r2SCAN run on tetragonal Er2BiN2 (space group I4/mmm) finished: magnetic moment = 1.2 μB per atom
rVV10 run on Ti2CrMn2Fe (space group C2/m) (remark: doubtful) finished: magnetic moment = 0.4 μB per atom